First-principles data

orthorhombic HfTiSi2 in #47; PBE (remark: without LO-TO splitting); highest phonon wavenumber at q = 0 (without LO–TO splitting): 353 1/cm